Calculated properties

1. Bi2 Ca1 Hg2 Na2 (space group R-3m, No. 166), -2% (0001) biaxial strain: hybrid DFT (HSE06) V/N 29.7 A^3/atom
2. Ba1 O12 S4 Sc2 (space group P-1, No. 2): DFT-PBEsol electron band mass 1.47 m₀
3. O16 Se1 Sr2 Te1 V4 (space group C2/m, No. 12), +1% strain applied along the [100] axis: DFT-PBEsol calculated Eg 1.63 eV
4. C14H14N4O4 (space group P-1, No. 2), pressure: 1 GPa: rVV10 (remark: doubtful) electron band mass 2.98 m₀
5. C12H10Cl2ZnN2O4 (space group P-1, No. 2): GW (G0W0 from r²SCAN) calculated minimum vertical band gap 5.557 eV
6. Mo1 Rh6 Sn1 (space group P4/mmm, No. 123), -2% (001) biaxial strain: DFT (r2SCAN) calculated Eg 0.00 eV
7. Au1 Ga1 S2 (space group I-42d, No. 122): DFT (LDA) E_form -0.45 eV per atom
8. Mn1 S1 (space group I-4m2, No. 119): DFT-PBEsol electron band mass 1.96 m₀